## ScSeS (100) (#4), film 14.7 angstroms in thickness
OFR2 results
remark: doubtful: it includes the strain energy of another functional's geometry
surface formation energy: 0.66 J/m^2

## NbB (#225)
LAK results
mean density of states in a window of roughly ±0.4 eV centred on E_F: 0.196 states/eV per atom